formula; symmetry; case; functional; remark; vertical emission energy for radiative electron capture at charge state +1 [eV]
HfZrO₄; #7; Sc at the Hf position, net magnetization 2 μB (q = +1), 1 μB (q = 0); HISS; "the same atoms are lower as another defect; such values missed their lab check"; 4.03